DFT results

* WMo2ReS8 in Pmm2, No. 25, bismuth at the molybdenum position (Bi_Mo) (site 2 of 2), 1 of 4 replaced: LAK (remark: doubtful: it includes the strain energy of another functional's geometry) energy of substitution 6.28 eV
* β-InSe in P6_3/mmc, No. 194, antimony at the selenium position (Sb_Se), 1 of 16 replaced: PET-OMat-S (machine-learned potential) (remark: doubtful: it includes the strain energy of another functional's geometry) energy of substitution 1.69 eV
* CoNi3Si8 in Cmmm, No. 65, germanium at the silicon position (Ge_Si) (next to 2 Co, 2 Ni and 6 Si), 1 of 16 replaced: DFT (LDA) energy of substitution 0.70 eV
* 3C-SiC in F-43m, P substituting for Si, 1 in 16: PBE+D3(BJ) (remark: doubtful: it includes the strain energy of another functional's geometry) energy of substitution 1.74 eV
* GaSb-I, germanium at the antimony position (Ge_Sb), 1 of 16 replaced: MACE-MPA-0 (machine-learned potential) energy of substitution 0.47 eV
* WMoN2 in P3m1, Sb substituting for W (site 2 of 2), 1 in 8: MACE-MPA-0 (machine-learned potential) (remark: doubtful) energy of substitution 4.68 eV
* AlB2-type NbB2 in P6/mmm, Mo substituting for Nb, 1 in 8: DFT (r2SCAN) energy of substitution 1.41 eV
* Si3Se2O4 in C2, Ge substituting for Si (4-fold site), 1 in 9: PBE+D3(BJ) (remark: doubtful: it includes the strain energy of another functional's geometry) energy of substitution 1.83 eV